Simulation summary

FeSb2, (001)-oriented film, about 8 Å thick, with Cr for the outermost Fe; GGA-PBE; density of states within about 0.2 eV of the Fermi level 0.959 states/eV per atom; spin polarisation near the Fermi level -21.94 %; largest spin moment on one atom 3.358 μB
MoHfN2 (P-6m2), (11-20) face, 7.5 Å film; GGA-PBE; mean distance to the nearest neighbour 2.107 Å; distance between the film's outermost nuclei 6.078 Å; shortest distance between two atoms 2.030 Å
Cs2SnI4Cl2 (I4/mmm); rSCAN (remark: doubtful: it includes the strain energy of another functional's geometry); energy of mixing from Cs2SnI6 and Cs2SnCl6 in the Fm-3m structure 21.76 meV/atom
Nb3Sb (P42/mmc), Pb dopant on a Sb site, under -2.4% of biaxial strain in the (001) plane, 12.5% Pb; DFT-LDA (remark: doubtful); density of states within about 0.4 eV of the Fermi level 0.602 states/eV per atom
BiSbTe3 (P2/m); PET-OMAD-S+D3(BJ) (machine-learned potential); shear modulus (Hill average) 19.58 GPa; Young's modulus (Hill average) 51.25 GPa
Li, (0001)-oriented film, about 10 Å thick, with Sc for the outermost Li; GGA-PBEsol; density of states within about 0.2 eV of the Fermi level 1.375 states/eV per atom
α-quartz GeO2 (P3121), (0001) surface, 9.5 Å film; PBEsol+SOC; calculated band gap 3.52 eV [measured: bulk GeO2 (hexagonal, quartz type, P3121): band gap 6.6 eV]
BN (P-6m2), ultrathin sheet, 2 layers; GGA-PBEsol; mean electron effective mass 0.50 electron masses
Ge2SSe, neutral S-on-Se antisite in a sheet, 32-atom cell; SCAN; electron affinity 3.33 eV
ZrTi3Si8 (Amm2), neutral Si vacancy (next to 2 Si, 4 Ti and 2 Zr), 36-atom cell, from the pure elements; r2SCAN meta-GGA; formation energy 0.91 eV
Ru2Al3 (I4/mmm); optB86b-vdW; calculated band gap 0.00 eV
Ba2PCl (R-3m), O substituting for Cl, 14.3% O; GGA-PBEsol; calculated widest gap near the Fermi level 1.048 eV; calculated gap between filled and empty levels 0.000 eV
CdTeMoO6 (P-421m), ultrathin sheet, 2 layers; r2SCAN+D3(BJ); ionization potential 8.30 eV
Cu2Co3 (C2/m), (001) face, 11.8 Å film; GGA-PBEsol; work function 4.47 eV
L10 PtFe (P4/mmm), (110) surface, 3.8 Å film; GGA-PBEsol; mean distance to the nearest neighbour 2.565 Å; distance between the film's outermost nuclei 1.871 Å; shortest distance between two atoms 2.549 Å
ThY (P4/mmm); DFT-LDA; density of states within about 0.4 eV of the Fermi level 1.514 states/eV per atom